Mn replacing Si at the coincidence interface between Si-terminated CoSi<sub>2</sub>(111) and Si-terminated 3C-SiC(111), solute substitution for Si at a distance of 2.3 Å from the interface plane, one solute per 1.10 nm², 9:13 surface-cell coincidence, 13.9° rotation, strain on SiC 1.5% and 1.5%; r2SCAN meta-GGA (remark: not checked against measurements; an idealized interface, with no sites tried inside the SiC); ΔE<sub>seg</sub> from a substitutional site in bulk CoSi<sub>2</sub> (negative = attractive): -0.52 eV
Mn substituting for Co at the coincidence interface of Si-terminated CoSi2(111) with two sheets of graphene, one solute atom per 1.10 nm², matched at 3:7 surface cells, rotated by 10.9°, graphene strained by 0.1% and 0.1%; rev-vdW-DF2 (remark: not checked against measurements; an idealized interface, with no sites tried inside the graphene); E<sub>seg</sub> at the most stable segregation site, relative to a substitutional site in bulk CoSi<sub>2</sub> (negative if bound): -0.12 eV
Ru substituting for Co at the coincidence interface of Si-terminated CoSi<sub>2</sub>(111) with Ta-terminated WC-type TaN(0001), interfacial solute density of one atom per 0.86 nm², 7:12 surface cells in coincidence at 10.9°, TaN side strained by -2.2% and -2.2%; r2SCAN meta-GGA (remark: not checked against measurements; an idealized interface, with no sites tried inside the TaN); E<sub>seg</sub> at the most stable segregation site, relative to a substitutional site in bulk CoSi<sub>2</sub> (negative if bound): -1.07 eV
Mn substituting for Si at the Σ9 (221)[1-10] symmetric tilt grain boundary in fluorite CoSi<sub>2</sub>, solute at the Si site with the most free volume, 1 atom per 1.27 nm²; r2SCAN meta-GGA (remark: not checked against measurements); ΔE<sub>seg</sub> from a substitutional site in bulk CoSi<sub>2</sub> (negative = attractive): -0.44 eV
Cl substituting for Co at the coincidence interface of Si-terminated CoSi2(111) with N-terminated wurtzite AlN(000-1), on the most open Co position, 1 solute per 1.10 nm², 9:13 surface-cell ratio, 13.9° in-plane rotation, AlN under 0.7% and 0.7% strain; r2SCAN meta-GGA (remark: not checked against measurements; an idealized interface, with no sites tried inside the AlN; may depend strongly on the coverage; the solute relaxes over 1 Å off that site); ΔE<sub>seg</sub> from a substitutional site in bulk CoSi<sub>2</sub> (negative = attractive): -0.94 eV
P substituting for Co at the coincidence interface of Si-terminated CoSi2(111) with bcc Ta(110), solute on the most compressed Co site, 1 solute per 1.22 nm², 5:8 surface-cell match, 24.7° rotation, Ta strained 0.5% and -1.5%; r2SCAN meta-GGA (remark: not checked against measurements; an idealized interface, with no sites tried inside the Ta); ΔE<sub>seg</sub> from a substitutional site in bulk CoSi<sub>2</sub> (negative = attractive): 0.80 eV
S_Co at the Si-terminated CoSi<sub>2</sub>(111)/Ti(0001) coincidence interface, solute substituted into the most open Co site, one per 0.86 nm², 7:12 surface cells matched, rotation angle 10.9°, Ti strains -2.2% and -2.2%; r2SCAN meta-GGA (remark: not checked against measurements; an idealized interface, with no sites tried inside the Ti; the partner has distorted; a lower, rearranged form isn't counted; may depend strongly on the coverage; the host has moments that may be an artifact; the interface was relaxed in a higher electronic state); ΔE<sub>seg</sub> from a substitutional site in bulk CoSi<sub>2</sub> (negative = attractive): 0.16 eV